Calculations on LiTiRhPb [F-43m] with PET-OMAD-S+D3(BJ) (machine-learned potential) yield a bulk elastic modulus of 141 GPa.
Calculations on In3Ga2As5 [R3m] with MACE-MPA-0 (machine-learned potential) yield a min. optical phonon freq. at Γ (imag. as negative) of 32.29 cm-1.
With HSE12s, we obtain for Hg4 Se5 Sn2 Te1 [P3m1, #156] a calculated band-gap energy of 0.00 eV.
Calculations on Hf2 S2 Se4 Sn1 [P3m1, #156] with rVV10 yield a hole effective mass mh* harmonically averaged over directions of 0.278 m_e.
Calculations on Ca4 Mg1 Se5 [R-3m, #166] with HSE06 yield a volume of 25.0 Å³/atom.
Calculations on N5 Nb3 Ta2 [P-6m2, #187] with PET-OMat-S (machine-learned potential) yield a volume of 11.0 Å³/atom.
With GGA-PBEsol, we obtain for B4 Mo1 V1 [P6/mmm, #191] a bulk elastic modulus of 312 GPa.
With SCAN+rVV10, we obtain for Rb2VCl3F [Immm] (remark: not the ground state; doubtful: it includes the strain energy of another functional's geometry) a formation energy of -2.34 eV per atom.
With PET-OMat-S (machine-learned potential), we obtain for In1 Ir1 Li1 Ta1 [F-43m, #216] a min. optical phonon freq. at Γ (imag. as negative) of 143.8 cm-1, an average κL at 300 K of 10.65 W/m·K and a lattice thermal conductivity (κxx + κyy + κzz)/3 at 300 K with one isotope per element of 10.71 W/m·K.
With r²SCAN, we obtain for MoNb2CN2 [I4/mmm] a ρ of 8.291 g/cm^3, a nearest-neighbor distance averaged over all atoms of 2.145 angstrom, an a of 3.104 angstrom, a c of 13.38 angstrom and an average nearest-neighbor distance at the 6-coordinate Mo site of 2.212 angstrom.
With r²SCAN, we obtain for Ba3 O6 Ti2 [I4/mmm, #139] a formation energy of -3.10 eV per atom.
Calculations on Cu1 Hf1 In1 Pd1 [F-43m, #216] with TPSS (remark: doubtful: it includes the strain energy of another functional's geometry) yield a formation energy of -0.46 eV per atom.